DFT results

HSE06 gives La2SeS2 in Pnma, #62 a computed smallest direct band-gap energy E_g,dir of 1.47 eV and a density of 5.39 g/cc.